1. Al₂RhBr₈ (C2/m): r2SCAN+rVV10 shortest Al–Br distance 2.26 Å, shortest Rh–Br distance 2.51 Å
2. CaCd₄ (Immm): DFT-r2SCAN Cd–Cd nearest-neighbor distance 2.82 Å, shortest Ca–Cd distance 3.34 Å
3. Hf₆CrTe₂ (P-62m): DFT-r2SCAN shortest Hf–Cr distance 2.61 Å, shortest Hf–Te distance 2.98 Å
4. Fe₂Co₅AlB₂ (P4/mbm): DFT-r2SCAN shortest Co–B distance 1.99 Å, shortest Fe–B distance 2.38 Å, shortest Co–Al distance 2.39 Å
5. CsPbAsS₄ (P2₁): r2SCAN+rVV10 shortest As–S distance 2.16 Å, shortest Pb–S distance 2.96 Å, shortest Cs–S distance 3.47 Å
6. Zr₇Zn (P4/mmm): DFT-r2SCAN shortest Zr–Zn distance 3.10 Å, Zr–Zr nearest-neighbor distance 3.10 Å
7. NaCu₃F₈ (P-1): DFT-r2SCAN shortest Cu–F distance 1.89 Å, shortest Na–F distance 2.22 Å
8. CoRu₂Ga₃ (P4/mmm): DFT-r2SCAN shortest Co–Ga distance 2.52 Å, shortest Ru–Ga distance 2.57 Å